Simulation summary

Task: estimate the r2SCAN with semicore states result for an In atom (bonded to 6 O at 2.06 to 2.34 Å) (the higher in coupling of 2 such) in amorphous In2O3 (defect-free, quenched sample 6) (remark: such values missed their lab check, which had only other elements; a learned potential made the glass).
Answer: quadrupole coupling C_Q of ¹¹⁵In 203 MHz

Q: What does r²SCAN give for an O atom (bonded to 3 Ga; 3.06 Å from the defect) at interstitial H (charge -1; as a hydroxyl; nearest metals Ga at 2.5 Å, Zn at 2.5 Å, Zn at 2.5 Å, Zn at 2.6 Å and Ga at 2.7 Å) in amorphous Ga-Zn oxide (Ga:Zn = 2:1) (remark: such values missed their lab check; a learned potential made the glass; metals trap two of the electrons; includes a lasting rearrangement of the glass)?
A: The quadrupole coupling C_Q of ¹⁷O is 5.43 MHz and the field-gradient asymmetry η is 0.62.

Task: estimate the r2SCAN on HSE06 geometries result for Fe replacing Ga next to Ge replacing Ga in GaN (charge +1, spin 5/2, about Cs symmetry, nucleus: N with 1 Ge at 1.88 Å, 2 Ga at 1.98 Å and 1 Fe at 2.01 Å, 2.01 Å from the atom with the most spin).
Answer: quadrupole coupling eQVzz/h of ¹⁴N 1.44 MHz and net spin on the atom (in its Voronoi cell) 0.153 electrons

Q: What does DD-PBE0 on HSE06 geometries give for Ge replacing Zr next to Nb replacing Zr in baddeleyite (O<sub>2</sub>Zr) (charge 0, spin 1/2, about C1 symmetry, nucleus: O with 3 Zr at 2.09 to 2.17 Å, 2.54 Å from the atom with the most spin) (remark: this charge is never the stable one)?
A: The isotropic ¹⁷O hyperfine coupling a is -36.1 MHz, the axial ¹⁷O hyperfine coupling b (A∥ = a + 2b) is -5.49 MHz, the quadrupole coupling eQVzz/h of ¹⁷O is -1.20 MHz and the net spin on the atom (in its Voronoi cell) is 0.046 electrons.

Q: What does transition-state theory with Eckart tunneling on ωB97M-V//ωB97X-D3(BJ) give for the protolytic elimination of HCl from SiCl<sub>2</sub>F<sub>2</sub> + HF to form SiClF<sub>3</sub> in the gas phase (remark: this method missed its lab check on rates)?
A: The log10 of the rate constant in cm³ molecule⁻¹ s⁻¹ (100 °C, high-pressure limit) is -27.5, the log10 of the rate constant in cm³ molecule⁻¹ s⁻¹ (200 °C, high-pressure limit) is -24.5, the log10 of the rate constant in cm³ molecule⁻¹ s⁻¹ (300 °C, high-pressure limit) is -22.4 and the log10 of the rate constant in cm³ molecule⁻¹ s⁻¹ (400 °C, high-pressure limit) is -21.0.

Q: What does HISS give for P on Si's site near the interface of SiO2 on Si(001) (model 3) (1.5 Å from interface 2 in a-SiO<sub>2</sub>, coordinated by 4 O) (remark: one site in one model; one charge is only metastable; includes a wider rearrangement of the stack; not converged with the cell's size; the same calculation in HSE06 missed its lab check)?
A: The transition level above valence band of Si (+1/-1) is 1.81 eV and the transition level above valence band of Si (0/-1) is 1.80 eV.

Q: What does r2SCAN with HSE06 band edges give for Gd replacing Ti in rhombohedral BaO<sub>3</sub>Ti (remark: a further charge may be stable; this method missed its lab check)?
A: The highest stable charge is 1 e and the lowest stable charge is -1 e.

Task: estimate the HSE06 on r2SCAN geometries result for a Ga atom (neighbours O at 1.79, 1.83, 1.89 and 1.93 Å; nearest metal Zn at 3.16 Å; 2.5 Å from the defect) at interstitial H (charge +1; as a hydroxyl; nearest metals Ga at 2.5 Å, Zn at 2.6 Å, In at 3.0 Å, Zn at 3.0 Å and Zn at 3.1 Å) in amorphous In-Ga-Zn-O (In:Ga:Zn = 1:3:6) (remark: such values missed their lab check; a learned potential made the glass).
Answer: quadrupole coupling C_Q of ⁷¹Ga 17.5 MHz and field-gradient asymmetry η 0.61

Q: What does r2SCAN on r2SCAN+rVV10 geometries give for the reaction Ge-S + H2 → Ge-H + H-S of one molecule with one Ge-S bond in a-GeS<sub>2</sub> (single 2.33 Å bond picked for low TS energy, attacked Ge 4-fold coordinated by S, leaving S 3-fold coordinated by Ge with its other bonds at 76° and 81° to this one) (remark: not checked against measurements; a learned potential made the glass)?
A: The energy of the molecule beside the bond before it reacts (relative to the free gas and the empty glass) is 0.04 eV.

Q: What does r2SCAN on HSE06 geometries give for Co replacing Ti in rutile (O<sub>2</sub>Ti) (charge 0, spin 1/2, about C1 symmetry, nucleus: O with 3 Ti at 1.92 to 2.01 Å, 4.05 Å from the atom with the most spin) (remark: a lower, rearranged state exists; in a test radical the isotropic part was over 25% off the all-electron value)?
A: The isotropic ¹⁷O hyperfine coupling a is -0.74 MHz and the axial ¹⁷O hyperfine coupling b (A∥ = a + 2b) is -0.81 MHz.

Q: What does LAK on r2SCAN geometries give for an O atom (bonded to 1 Ga and 2 Zn; 2.37 Å from the defect) at interstitial H (charge +1; as a hydroxyl; nearest metals Zn at 2.3 Å, Ga at 2.4 Å, Zn at 2.5 Å, Ga at 2.6 Å and Zn at 3.1 Å) in amorphous In-Ga-Zn-O (In:Ga:Zn = 1:1:4) (remark: such values missed their lab check; a learned potential made the glass; includes a lasting rearrangement of the glass; the sign means little, as η is near 1)?
A: The quadrupole coupling C_Q of ¹⁷O is -3.95 MHz.

Task: estimate the ωB97M-V//ωB97X-D3(BJ) result for the precursor complex in the gas-phase ligand metathesis of InHF<sub>2</sub> with BH<sub>3</sub> giving InH<sub>2</sub>F and BH<sub>2</sub>F (singlet state) (remark: not checked against measurements).
Answer: enthalpy at 298 K relative to the separated reactants -82.2 kJ/mol